Simulation summary

At the DFT-LDA level, the (11-20) ordered Sc0.5Al0.5N surface in R-3m, rhombohedral (9.1 Å film) (remark: doubtful: it includes the strain energy of another functional's geometry) shows an E_surf of 3.02 J m-2.

At the DFT (PBEsol) level, Zn6Se3TeS2 in P2, monoclinic shows a ρ of 5.690 g cm⁻³, an average nearest-neighbor distance ⟨dNN⟩ of 2.423 angstrom, a lattice parameter a of 6.885 angstrom, a lattice parameter b of 3.894 angstrom, a unit-cell parameter c of 8.935 angstrom and a lattice parameter β (conventional cell) of 90.08 deg.

At the PBE+D3(BJ) level, ordered InAs0.6Sb0.4 in R3m, rhombohedral (remark: doubtful: it includes the strain energy of another functional's geometry) shows an E_form of -0.10 eV atom⁻¹.

At the HSE06@PBE level, cinnabar-type mercury(II) telluride shows a calculated band gap Eg of 0.85 eV. In the lab, HgTe (zincblende, F-43m) shows a band gap of 0.0 eV (298 K, zero-gap, direct).

According to r2SCAN meta-GGA, Ga4Al2N5P in P3m1, trigonal has a lattice parameter a of 3.260 angstrom and a unit-cell parameter c of 16.17 angstrom.

At the DFT (PBE) level, the (001) rocksalt zirconium(III) nitride surface (6.9 Å film) shows an E_surf of 1.39 J m-2.

According to PBE+D3(BJ), a two-dimensional (2D) nanosheet of 3R-moly disulfide in R3m, rhombohedral (1 layer) has a conduction band minimum below the vacuum level of 4.14 eV. As measured, MoS2 (P63/mmc) has an electron affinity of 4 eV.

According to DFT (PBEsol), ThCo2Sn2 in P4/nmm has a cell volume per atom of 19.0 Å³/atom.

According to DFT-LDA, NiZnSe2 in R-3m, rhombohedral has a D(E) averaged from about 0.2 eV below to about 0.2 eV above EF of 0.635 states/eV per atom and a mean Fermi velocity ⟨vF⟩ of 4.972 10⁵ m/s.

At the PBE+D3(BJ) level, a (11-20)-cut slab of GaAlSbBi (about 9 Å thick (on the ordered crystal's own axes), with P for the outermost Bi) shows a conduction band minimum below the vacuum level of 4.16 eV.

At the DFT (PBEsol) level, neutral Li_i in Sc2Ga2SiO8 in C2/m, monoclinic (39-atom cell, from the pure elements) shows a formation enthalpy of -0.32 eV.

At the DFT (PBEsol) level, the (11-20) ordered In0.5Al0.5N surface in R3m, rhombohedral (9.9 Å film) shows an E_surf of 1.53 J m-2.

According to rev-vdW-DF2, the (100) surface of WMo in Cmmm (4.8 Å film) has a vacuum work function of 4.40 eV.

At the DFT (PBE) level, SrCaCd4Sb4 in P-3m1, trigonal (remark: doubtful: it includes the strain energy of another functional's geometry) shows an E_form of -0.47 eV atom⁻¹.

At the PET-OMat-S (machine-learned potential) level, Sb_Zn (site 1 of 4) in MgBeZn4Se6 in P3m1, trigonal (1 in 12) shows a substitution energy of 2.76 eV.

At the DFT (PBE) level, the (110) face of palladium (Pd) in Fm-3m, cubic (5.6 Å film) shows a D(E) averaged from about 0.2 eV below to about 0.2 eV above EF of 2.502 states/eV per atom.